Simulation summary

nickel boride Ni3B in Pnma, (210) facet, no spin by DFT (PBEsol) -> surface energy 3.0 J/m2
epsilon-NiIn(10-10) slab in P6/mmm, no spin by r2SCAN meta-GGA -> surface energy 1.3 J/m2
indium gallium nitride InGa15N16 in Im-3m, (110) facet by r2SCAN meta-GGA -> surface energy 1.7 J/m2
Ti4CO(001) slab in Imma by r2SCAN meta-GGA -> surface energy 1.9 J/m2
SrGa2Sb2O7(01-12) slab in R32 by r2SCAN+rVV10 (remark: perhaps lowered by a distortion) -> surface energy 0.9 J/m2
Ta3Pd7Au2 intermetallic in I4/mmm, (114) facet by r2SCAN meta-GGA -> surface energy 2.0 J/m2
LuMg4Al3Cr4S16(111) slab in P2/m by r2SCAN meta-GGA (remark: may be polar) -> surface energy 0.8 J/m2
samarium copper sulfide SmCuS2 in P21/c, (11-1) facet by r2SCAN meta-GGA -> surface energy 0.6 J/m2
Heusler CeAu2In(111) slab by DFT (PBEsol) -> surface energy 1.2 J/m2
zinc aluminum chromium oxide Zn2Al3CrO8 in R-3m, (02-21) facet by r2SCAN meta-GGA (remark: may be polar) -> surface energy 1.9 J/m2
Mg3HgSe4 in P-43m, (210) surface by r2SCAN+rVV10 -> surface energy 0.8 J/m2
RuGa3 in P42/mnm, (112) surface by r2SCAN+rVV10 -> surface energy 1.8 J/m2
molybdenum cobalt silicide Mo2Co3Si in P63/mmc, (10-11) facet, no spin by DFT (PBEsol) -> surface energy 3.2 J/m2
YAlGeO5 in Pbam, (201) surface by r2SCAN meta-GGA -> surface energy 1.4 J/m2
V6Fe7 intermetallic in R-3m, (0001) facet by r2SCAN meta-GGA -> surface energy 2.6 J/m2
Hg2CdTe2S in Cmc21, (010) surface by r2SCAN+rVV10 -> surface energy 0.3 J/m2
Hf5Hg3 intermetallic in I4/mcm, (321) facet by r2SCAN meta-GGA -> surface energy 1.7 J/m2
lead zirconium titanium oxide Pb24ZrTi7O40 in P1, (1-10) facet by r2SCAN meta-GGA (remark: perhaps lowered by a distortion) -> surface energy 0.5 J/m2
Hg2Ge2As3P(101) slab in C2 by r2SCAN+rVV10 -> surface energy 0.7 J/m2
Y2AsS in R-3m, (10-14) surface by r2SCAN meta-GGA -> surface energy 0.7 J/m2
Ca2AuN in Cmcm, (010) surface by r2SCAN+rVV10 -> surface energy 0.8 J/m2
YNi4Pt intermetallic in Cmmm, (041) facet by r2SCAN meta-GGA -> surface energy 2.1 J/m2
Sm4RhCu3 intermetallic in Pmm2, (001) facet by r2SCAN meta-GGA -> surface energy 0.8 J/m2
nickel aluminum silicide Ni4Al3Si in R3, (2-1-13) facet, no spin by r2SCAN meta-GGA -> surface energy 2.0 J/m2
neodymium iridium silicide NdIrSi3 in I4mm, (112) facet by r2SCAN meta-GGA -> surface energy 1.4 J/m2
LaRhAs in I41md, (112) surface by r2SCAN meta-GGA -> surface energy 1.0 J/m2
MgPdZn intermetallic in Cmcm, (130) facet by r2SCAN meta-GGA -> surface energy 1.0 J/m2
stannite Cu2HgSnSe4(110) slab by r2SCAN meta-GGA -> surface energy 0.4 J/m2
niobium silicide Nb2Si in I4/mcm, (101) facet by r2SCAN meta-GGA -> surface energy 2.5 J/m2
scandium cobalt gallium boride Sc2Co5GaB2 in P4/mbm, (100) facet by r2SCAN meta-GGA -> surface energy 2.6 J/m2
silver sulfide AgS2 in Pa-3, (210) facet by r2SCAN meta-GGA -> surface energy 0.4 J/m2
B20 NiSi(100) slab, no spin by DFT (PBEsol) -> surface energy 1.0 J/m2